First-principles data

r²SCAN predicts that ordered Sc0.2Al0.8N (R3m, #160) has a density ρ of 3.44 g/cc, an E_compound − E_competing phases of 83 meV atom⁻¹ and a cohesive energy E_c of 5.90 eV per atom.
r²SCAN gives NiAl6TiO12 (R3) a density ρ of 4.31 g/cc, an E_compound − E_competing phases of 25 meV atom⁻¹ and a cohesive energy E_c of 6.33 eV per atom.
r²SCAN gives Zn23N16 (P1, #1) a density ρ of 6.32 g/cc, a cohesive energy E_c of 2.80 eV per atom and a density of states at the Fermi energy of 0.265 per eV per atom.
r²SCAN predicts that La2LuThN4 (P2/m) has a density ρ of 9.11 g/cc, a cohesive energy E_c of 6.36 eV per atom and a density of states at the Fermi energy of 0.196 per eV per atom.
r²SCAN predicts that AlNi7 (Fm-3m, #225) has a density ρ of 8.45 g/cc, an E_compound − E_competing phases of 23 meV atom⁻¹, a cohesive energy E_c of 4.71 eV per atom and a density of states at the Fermi energy of 1.03 per eV per atom.
r2SCAN+rVV10 gives TaBa3F11 (Cmcm, #63) a density ρ of 6.17 g/cc and a cohesive energy E_c of 5.65 eV per atom.
r²SCAN gives V4Zn2C3 (P-3m1) a density ρ of 6.27 g/cc, an E_compound − E_competing phases of 55 meV atom⁻¹, a cohesive energy E_c of 5.38 eV per atom and a density of states at the Fermi energy of 0.44 per eV per atom.
r²SCAN predicts that MnFe4NiAl4 (R3m) has a density ρ of 5.90 g/cc, an E_compound − E_competing phases of 69 meV atom⁻¹, a cohesive energy E_c of 4.36 eV per atom and a density of states at the Fermi energy of 0.66 per eV per atom.